{"formula": "AlGaBaTe4", "sg": "P4/nbm", "xc": "r2SCAN+rVV10", "magnetic moment [μB per atom]": 0.00}
{"formula": "Ag3Cu3Mn2O10", "sg": "C2/m", "xc": "r2SCAN+U", "magnetic moment [μB per atom]": 0.00}
{"formula": "RbLiPr2H6", "sg": "P4/nmm", "xc": "DFT-PBE", "remark": "4f moments left out", "magnetic moment [μB per atom]": 0.00}
{"formula": "ZFO", "sg": "R3m", "xc": "r2SCAN+U", "magnetic moment [μB per atom]": 0.71}
{"formula": "La3WN5", "sg": "I4/mcm", "xc": "r2SCAN+rVV10", "magnetic moment [μB per atom]": 0.00}
{"formula": "ZrHf2UN4", "sg": "P-6m2", "xc": "DFT-r2SCAN", "magnetic moment [μB per atom]": 0.30}
{"formula": "Ti3CoAl8", "sg": "C2/m", "xc": "DFT-PBE", "magnetic moment [μB per atom]": 0.00}
{"formula": "Ti3Tl4F13", "sg": "I-4m2", "xc": "r2SCAN+U", "remark": "the magnetic order is undecided", "magnetic moment [μB per atom]": 0.15}
{"formula": "Ga2Pt7Ir2Mn8", "sg": "I4mm", "xc": "DFT-r2SCAN", "magnetic moment [μB per atom]": 0.00}
{"formula": "KNaV2N4", "sg": "P4/nmm", "xc": "r2SCAN+rVV10", "magnetic moment [μB per atom]": 0.00}
{"formula": "TiBi2O5", "sg": "I4mm", "xc": "r2SCAN+rVV10", "magnetic moment [μB per atom]": 0.00}
{"formula": "strontium hexafluorotitanate", "sg": "Fm-3m", "xc": "r2SCAN+U", "magnetic moment [μB per atom]": 0.00}
{"formula": "Y2Os5B2", "sg": "R-3m", "xc": "DFT-PBE", "magnetic moment [μB per atom]": 0.00}
{"formula": "Pt2CsSe3", "sg": "R-3m", "xc": "r2SCAN+rVV10", "magnetic moment [μB per atom]": 0.00}
{"formula": "FeRaO3", "sg": "R-3m", "xc": "r2SCAN+U", "remark": "the magnetic order is undecided", "magnetic moment [μB per atom]": 0.40}
{"formula": "lithium metagermanate", "sg": "Cmc21", "xc": "DFT (LDA)", "magnetic moment [μB per atom]": 0.00}
{"formula": "Ni4O5", "sg": "P-3m1", "xc": "DFT-r2SCAN", "magnetic moment [μB per atom]": 0.00}
{"formula": "lutetium oxyfluoride", "sg": "P4/nmm", "xc": "r2SCAN+rVV10", "magnetic moment [μB per atom]": 0.00}
{"formula": "R-12", "sg": "Fdd2", "xc": "r2SCAN+rVV10", "magnetic moment [μB per atom]": 0.00}
{"formula": "BeLiSi3N5", "sg": "Cm", "xc": "DFT-r2SCAN", "magnetic moment [μB per atom]": 0.00}
{"formula": "ScMg2Ni7B2", "sg": "R-3m", "xc": "DFT-r2SCAN", "magnetic moment [μB per atom]": 0.00}
{"formula": "Ca2SeCl2", "sg": "P-3m1", "xc": "r2SCAN+rVV10", "magnetic moment [μB per atom]": 0.00}
{"formula": "Mo2VCrO6", "sg": "P1", "xc": "r2SCAN+U", "magnetic moment [μB per atom]": 0.20}
{"formula": "Ni4KTe2Se", "sg": "P4/mmm", "xc": "DFT-r2SCAN", "magnetic moment [μB per atom]": 0.00}